Na5Ag3Se4 in P-43m
functional: HSE03
remark: doubtful: it includes the strain energy of another functional's geometry
formation energy referenced to the Fm-3m phases of Na2Se and Ag2Se: -16.81 meV per atom